{"formula": "Ta impurity at the hcp Ru (112̄3)[11̄00] symmetric tilt GB", "case": "substitutional at Ru site, 1.21 solute atoms/nm²", "xc": "DFT (r2SCAN)", "shortest tantalum-ruthenium distance [Å]": 2.69, "net Bader charge of the Ta solute atom [e]": 1.41, "change in grain boundary normal expansion with respect to the clean boundary [Å]": 0.03}
{"formula": "Σ3 (111)[1-10] symmetric tilt grain boundary in bcc Mo", "xc": "PBEsol + Landauer transport", "remark": "the same calculation in r2SCAN missed its lab check", "RA [fΩ m²]": 0.770, "mean electron reflection probability [%]": 49.0, "Landauer conductance per unit area [×10¹⁵ S/m²]": 0.6368}